First-principles data

Crystal  Symmetry  System  Method  Result
IrSiTa  No. 216  (001) biaxial strain, ε = -1.5%  r2SCAN  density 13.00 g/cm³; mean distance to the nearest neighbour 2.554 Å; shortest distance from Ta to its first shell of neighbours 2.554 Å; longest distance from Ta to its first shell of neighbours 2.554 Å; strain normal to the (001) plane 1.764 %
Zn2Pb3S3Se2  R-3m  -  r2SCAN  lowest optical phonon at the zone centre (negative if imaginary) -48.31 cm⁻¹